1. BaMn3S4 [P21/m]: r2SCAN theoretical least direct gap 1.84 eV
2. Be2AlPN4 [P-4m2]: r2SCAN theoretical least direct gap 1.74 eV
3. Gd2Mg2O5 [P-1]: r2SCAN theoretical least direct gap 3.52 eV
4. 2H-WTe2 [P63/mmc]: HSE06 theoretical least direct gap 1.36 eV
5. BaCdO2 [I-42d]: HSE06 theoretical least direct gap 2.91 eV
6. botallackite (dicopper chloride trihydroxide): HSE06 theoretical least direct gap 3.78 eV
7. Ca2TiF6 [Immm]: r2SCAN+U theoretical least direct gap 2.74 eV
8. CoGaSe3 [C2/c]: r2SCAN+rVV10 theoretical least direct gap 1.10 eV
9. YAgO2 [P63/mmc]: HSE06 theoretical least direct gap 4.35 eV
10. Cs3Ag3As2 [R-3m]: HSE06 theoretical least direct gap 2.12 eV
11. Fe3O4 [P21/m]: r2SCAN+U theoretical least direct gap 0.96 eV
12. SrMo2O4 [P-1]: r2SCAN theoretical least direct gap 1.33 eV
13. Mg4VO5 [P-3m1]: HSE06 theoretical least direct gap 3.38 eV
14. Mg2Cd3S5 [Cmc21]: HSE06 theoretical least direct gap 3.12 eV, theoretical band gap with spin-orbit coupling 3.09 eV
15. Na2SrSnSe4 [I-42m]: HSE06 theoretical least direct gap 2.91 eV
16. BaHgICl [P4/nmm]: HSE06 theoretical least direct gap 1.40 eV, theoretical band gap with spin-orbit coupling 0.72 eV
17. Y2GeTe4 [C222]: r2SCAN+rVV10 theoretical least direct gap 1.07 eV
18. NiUO4 [I41md]: r2SCAN+U theoretical least direct gap 1.83 eV
19. NdCu3Fe4O12 [Im-3]: r2SCAN+U (remark: 4f levels left out) theoretical least direct gap 1.02 eV
20. PbMnGeO4 [Pnma]: r2SCAN+U+rVV10 theoretical least direct gap 2.78 eV
21. CrSeI [P3m1]: HSE06 theoretical least direct gap 1.88 eV
22. Li3Tc4ON7 [P63mc]: r2SCANh theoretical least direct gap 1.60 eV, density 6.12 g/cm³, energy above competing phases 94 meV/atom
23. ZnSbCl7 [C2]: r2SCAN+rVV10 theoretical least direct gap 0.87 eV
24. Na2BaTc2O3(PO4)2 [R32]: HSE06 theoretical least direct gap 3.06 eV, density 4.50 g/cm³
25. NH4CrCl3 [Pnma]: HSE06 theoretical least direct gap 1.28 eV
26. Cr2Ge3O9 [C2/c]: HSE06 theoretical least direct gap 4.35 eV, theoretical band gap with spin-orbit coupling 4.35 eV
27. BeAl2O4 [Pnma]: HSE06 theoretical least direct gap 8.38 eV, density 3.72 g/cm³, energy above competing phases -17 meV/atom [experimental value: band gap 9.0 eV (chrysoberyl, single crystal), density 3.65 g/cm³ (chrysoberyl)]
28. NbNF2 [P-3m1]: r2SCAN+rVV10 theoretical least direct gap 2.31 eV
29. Co2As2O7 (cobalt(II) pyroarsenate) [P3]: r2SCAN+U theoretical least direct gap 1.46 eV
30. YCrS3 [Pnma]: HSE06 theoretical least direct gap 1.34 eV
31. hexagonal YFO [P63cm]: HSE06 theoretical least direct gap 3.07 eV [experimental value: YFeO3 (Pnma): band gap 2.6 eV]
32. Cd17Br32 [R-3]: HSE06 theoretical least direct gap 0.37 eV